DFT results

## zinc-blende GaAs [F-43m], Ga on As's site next to Si on As's site, charge 0, spin 1/2, about C1 symmetry, nucleus: Ga with 1 Ga at 2.39 Å and 3 As at 2.43 to 2.49 Å, 2.39 Å from the atom with the most spin
DFT-HSE06 results
remark: sensitive to the k-mesh; rough, as it's sensitive to the k-mesh; the isotropic part lacks core polarization
principal ⁶⁹Ga hyperfine value (smallest in size): -67.1 MHz
principal ⁶⁹Ga hyperfine value (middle in size): -68.1 MHz
principal ⁶⁹Ga hyperfine value (largest in size): -70.8 MHz

## wurtzite GaN, Ga-site Pb (Pb_{Ga}), charge 0, spin 1/2, about C3v symmetry, nucleus: Ga with 4 N at 1.93 to 1.96 Å, 5.26 Å from the atom with the most spin, mean of 3 alike
DFT-HSE06 results
remark: the isotropic part lacks core polarization
principal ⁶⁹Ga hyperfine value (smallest in size): -12.5 MHz
principal ⁶⁹Ga hyperfine value (middle in size): -17.6 MHz
principal ⁶⁹Ga hyperfine value (largest in size): -18.4 MHz

## beta-Ga2O3 [C2/m], Ga-site Au (Au_{Ga}), charge -1, spin 1/2, on the Ga site with 6 O at a mean 2.00 Å, about C1 symmetry, nucleus: Ga with 4 O at 1.80 to 1.86 Å, 3.37 Å from the atom with the most spin
DFT-HSE06 results
remark: the isotropic part lacks core polarization
principal ⁶⁹Ga hyperfine value (smallest in size): 11.6 MHz
principal ⁶⁹Ga hyperfine value (middle in size): 12.2 MHz
principal ⁶⁹Ga hyperfine value (largest in size): 18.2 MHz